Q: What does HSE06+D3(BJ) give for a (010) slab of monoclinic LaBO₃ (7.7 Å thick layer)?
A: The ionization energy is 7.32 eV.